Computed values

compound; functional; remark; enthalpy of reaction at 298 K [kJ mol⁻¹]
gas-phase oxidative addition Rh(EtCp) + HCl → RhH(EtCp)Cl; r²SCAN-D4//ωB97X-D3(BJ); the same calculation in ωB97M-V missed its lab check on transition metals' reaction enthalpies; -245.0